{"compound": "Bi2OSe2", "space_group": "Cmc21", "method": "PBEsol", "elastic Debye temperature θD [K]": 185.9}
{"compound": "orthorhombic Bi₃SbS₄O₄", "space_group": "Amm2", "method": "MACE-MPA-0 (machine-learned potential)", "elastic Debye temperature θD [K]": 240.5}
{"compound": "orthorhombic BaCu₂In", "space_group": "Pmma", "method": "SevenNet-l3i5 (machine-learned potential)", "elastic Debye temperature θD [K]": 172.3}
{"compound": "orthorhombic In₆P₅As", "space_group": "C222", "method": "PET-MAD-S 1.6 (machine-learned potential)", "elastic Debye temperature θD [K]": 272.2}